Computed values

1. ZnEt2 adsorbed on bare Cu2O(111), coverage 0.81 per nm², intact: r2SCAN+rVV10 (remark: at best metastable, as a reacted form is lower in r2SCAN+rVV10) slab deformation energy 0.67 eV, energy cost of distorting the adsorbate from its free geometry to its adsorbed geometry 1.26 eV, interaction energy between the deformed adsorbate and the deformed surface -3.91 eV, E_ads,nl (nonlocal dispersion part of the adsorption energy) -0.54 eV
2. Zr(NEtMe)4 adsorbed on bare bixbyite Y2O3(111), coverage 0.52 per nm², intact: r2SCAN+rVV10 slab deformation energy 0.50 eV, energy cost of distorting the adsorbate from its free geometry to its adsorbed geometry 1.39 eV, interaction energy between the deformed adsorbate and the deformed surface -5.24 eV, E_ads,nl (nonlocal dispersion part of the adsorption energy) -1.10 eV
3. 1,2,4-triazole adsorbed on Si(100)-(2×1), with one H on each dimer atom, coverage 0.85 per nm², intact: r2SCAN+rVV10 slab deformation energy 0.01 eV, energy cost of distorting the adsorbate from its free geometry to its adsorbed geometry 0.00 eV, interaction energy between the deformed adsorbate and the deformed surface -0.29 eV, E_ads,nl (nonlocal dispersion part of the adsorption energy) -0.16 eV
4. TiCl4 + bare rutile GeO2(110) system, coverage 0.93 per nm², intact: r2SCAN+rVV10 (remark: partly dissociated, with a bond stretched by over 18%; at best metastable, as a reacted form is lower in r2SCAN+rVV10) slab deformation energy 2.46 eV, energy cost of distorting the adsorbate from its free geometry to its adsorbed geometry 4.12 eV, interaction energy between the deformed adsorbate and the deformed surface -8.04 eV, E_ads,nl (nonlocal dispersion part of the adsorption energy) -0.65 eV, change in zero-point vibrational energy on adsorption 0.04 eV, highest adsorbate harmonic frequency 455 cm⁻¹
5. AlEt3 adsorbed on Si0.5Ge0.5(100), with OH on each dimer's Si and H on its Ge, on alternate sides of the row, coverage 0.82 per nm², intact: r2SCAN+rVV10 (remark: one random arrangement of the alloy; at best metastable, as a reacted form is lower in r2SCAN+rVV10) slab deformation energy 0.13 eV, energy cost of distorting the adsorbate from its free geometry to its adsorbed geometry 0.35 eV, interaction energy between the deformed adsorbate and the deformed surface -1.98 eV, E_ads,nl (nonlocal dispersion part of the adsorption energy) -0.45 eV
6. SiBr4 adsorbed on the clean C54 TiSi2(001) surface, coverage 0.64 per nm², intact: r2SCAN+rVV10 (remark: partly dissociated, with a bond stretched by over 18%; the thin slab distorts; the surface is metastable, as it has a lower form; at best metastable, as a reacted form is lower in r2SCAN+rVV10) slab deformation energy 0.30 eV, energy cost of distorting the adsorbate from its free geometry to its adsorbed geometry 3.49 eV, interaction energy between the deformed adsorbate and the deformed surface -6.77 eV, E_ads,nl (nonlocal dispersion part of the adsorption energy) -0.57 eV, change in zero-point vibrational energy on adsorption -0.03 eV, highest adsorbate harmonic frequency 396 cm⁻¹
7. H2S on aminated m-HfO2(001) with 3.8 nm⁻² of bridging NH2 and 3.8 nm⁻² of bridging OH, coverage 0.95 per nm², intact: r2SCAN+rVV10 (remark: the surface is metastable, as it has a lower form) slab deformation energy 0.12 eV, energy cost of distorting the adsorbate from its free geometry to its adsorbed geometry 0.01 eV, interaction energy between the deformed adsorbate and the deformed surface -0.66 eV, E_ads,nl (nonlocal dispersion part of the adsorption energy) -0.20 eV, change in zero-point vibrational energy on adsorption 0.07 eV, highest adsorbate harmonic frequency 2679 cm⁻¹
8. MeNH2 adsorbed on hydroxylated monoclinic ZrO2(-111), with 4.5 bridging OH per nm², coverage 0.75 per nm², intact: r2SCAN+rVV10 (remark: a bond of the surface opens) slab deformation energy 0.37 eV, energy cost of distorting the adsorbate from its free geometry to its adsorbed geometry 0.02 eV, interaction energy between the deformed adsorbate and the deformed surface -1.75 eV, E_ads,nl (nonlocal dispersion part of the adsorption energy) -0.18 eV
9. InMe3 adsorbed on amorphous SiO2 with 4.1 Si-CH3 per nm², coverage 0.69 per nm², intact: r2SCAN+rVV10 (remark: one small patch, and a learned potential made the glass; at best metastable, as a reacted form is lower in r2SCAN+rVV10) slab deformation energy 0.04 eV, energy cost of distorting the adsorbate from its free geometry to its adsorbed geometry 0.05 eV, interaction energy between the deformed adsorbate and the deformed surface -0.79 eV, E_ads,nl (nonlocal dispersion part of the adsorption energy) -0.31 eV
10. isobutane adsorbed on hydroxylated α-Al2O3(0001), with 15.3 bridging OH per nm², coverage 0.73 per nm², intact: r2SCAN+rVV10 slab deformation energy 0.00 eV, energy cost of distorting the adsorbate from its free geometry to its adsorbed geometry 0.01 eV, interaction energy between the deformed adsorbate and the deformed surface -0.38 eV, E_ads,nl (nonlocal dispersion part of the adsorption energy) -0.26 eV
11. H2S adsorbed on Pt(111)-(2×2)-O with 0.25 ML O in fcc hollows, coverage 0.94 per nm², intact: r2SCAN+rVV10 slab deformation energy 0.10 eV, energy cost of distorting the adsorbate from its free geometry to its adsorbed geometry 0.01 eV, interaction energy between the deformed adsorbate and the deformed surface -1.36 eV, E_ads,nl (nonlocal dispersion part of the adsorption energy) -0.27 eV, change in zero-point vibrational energy on adsorption 0.10 eV, highest adsorbate harmonic frequency 2579 cm⁻¹
12. dicobalt hexacarbonyl tert-butylacetylene adsorbed on bare Cu(111), coverage 0.67 per nm², intact: r2SCAN+rVV10 (remark: partly dissociated, with a bond stretched by over 18%) slab deformation energy 0.38 eV, energy cost of distorting the adsorbate from its free geometry to its adsorbed geometry 5.89 eV, interaction energy between the deformed adsorbate and the deformed surface -8.50 eV, E_ads,nl (nonlocal dispersion part of the adsorption energy) -1.41 eV
13. AsH3 adsorbed on the (0001) face of β-Si3N4 carrying 6.0 × 10¹⁴ cm⁻² OH and 6.0 × 10¹⁴ cm⁻² NH, coverage 0.67 per nm², intact: r2SCAN+rVV10 (remark: the surface is metastable, as it has a lower form) slab deformation energy 0.02 eV, energy cost of distorting the adsorbate from its free geometry to its adsorbed geometry 0.01 eV, interaction energy between the deformed adsorbate and the deformed surface -0.33 eV, E_ads,nl (nonlocal dispersion part of the adsorption energy) -0.17 eV, change in zero-point vibrational energy on adsorption 0.03 eV, highest adsorbate harmonic frequency 2215 cm⁻¹
14. N2 on the TiN(111) surface with a full monolayer of O substituting for the next N layer, coverage 1.08 per nm², intact: r2SCAN+rVV10 (remark: an idealized termination) slab deformation energy 0.00 eV, energy cost of distorting the adsorbate from its free geometry to its adsorbed geometry 0.00 eV, interaction energy between the deformed adsorbate and the deformed surface -0.11 eV, E_ads,nl (nonlocal dispersion part of the adsorption energy) -0.09 eV, change in zero-point vibrational energy on adsorption 0.01 eV, highest adsorbate harmonic frequency 2425 cm⁻¹
15. enol of pentane-2,4-dione adsorbed on the clean (10-10) face of AlN, coverage 1.08 per nm², intact: r2SCAN+rVV10 (remark: at best metastable, as a reacted form is lower in r2SCAN+rVV10) slab deformation energy 1.13 eV, energy cost of distorting the adsorbate from its free geometry to its adsorbed geometry 4.45 eV, interaction energy between the deformed adsorbate and the deformed surface -8.91 eV, E_ads,nl (nonlocal dispersion part of the adsorption energy) -0.51 eV
16. GaEt3 adsorbed on a free monolayer of h-BN, coverage 0.74 per nm², intact: r2SCAN+rVV10 slab deformation energy 0.02 eV, energy cost of distorting the adsorbate from its free geometry to its adsorbed geometry 0.02 eV, interaction energy between the deformed adsorbate and the deformed surface -0.72 eV, E_ads,nl (nonlocal dispersion part of the adsorption energy) -0.44 eV